rev-vdW-DF2 gives Cu(111) with adsorbed SiH3OC(CF3)(CHC(CF3)(O)) a shortest O-Cu distance (adsorbate O, surface Cu) of 2.10 angstrom, a shortest C-Cu distance (adsorbate C, surface Cu) of 2.05 angstrom, a max. O-C bond length (adsorbate) of 1.43 angstrom, a max. C-C bond length (adsorbate) of 1.53 angstrom, a d(O–Si) in the adsorbate of 1.70 angstrom and a max. Si-H bond length (adsorbate) of 1.50 angstrom.